Formula & Space group & Case & Method & Remark & Result \\
\hline
rhombohedral CrGeF$_6$ & R$\bar{3}$, rhombohedral & - & PBEsol+SOC & - & maximum local spin moment 3.509 μ_B; largest absolute orbital contribution to an atom's magnetic moment 0.037 μ_B \\
rhombohedral MgInAlO$_4$ & R3m, rhombohedral & +1% strain applied along the [0001] axis & DFT-PBEsol & - & min. optical phonon freq. at Γ (imag. as negative) 116.3 cm^-1; average lattice thermal conductivity at 300 K 24.39 W/mK; lattice thermal conductivity perpendicular to the c axis at 300 K 27.93 W/mK; κ$_{ph}$ ∥ c at 300 K 17.30 W/mK; average lattice thermal conductivity of the isotopically pure crystal at 300 K 24.55 W/mK \\
tetragonal Ba$_2$MnZn$_2$P$_2$O$_2$ & I4/mmm, tetragonal & fixed Ba$_2$MnZn$_2$As$_2$O$_2$ cell & DFT (r2SCAN) & - & electronic density of states near the Fermi level (within about 0.2 eV) 0.056 states/eV per atom; spin polarization ratio near the Fermi energy 40.34 %; maximum local spin moment 4.180 μ_B \\
trigonal Al$_2$C & P$\bar{3}$m1, trigonal & - & r²SCAN+D3(BJ) & - & cell volume per atom 12.1 Å^3/atom \\
monoclinic ordered Ga$_{0.5}$Al$_{0.5}$P & C2/m, monoclinic & - & GFN1-xTB (tight binding) & - & cell volume per atom 23.1 Å^3/atom \\
monoclinic Na$_2$TlInI$_4$ & P2/m, monoclinic & - & hybrid DFT (HSE06) & - & computed electronic band gap 3.02 eV \\
rhombohedral ScGeSbTe$_4$ & R3m, rhombohedral & +1.5% biaxial strain parallel to (0001) & r²SCAN+rVV10 & without LO-TO splitting & highest phonon wavenumber at q = 0 (without LO–TO splitting) 236 cm^-1 \\
cubic LiYPtSi & F$\bar{4}$3m, cubic & - & MACE-MPA-0 (machine-learned potential) & - & heat of formation -0.79 eV atom⁻¹ \\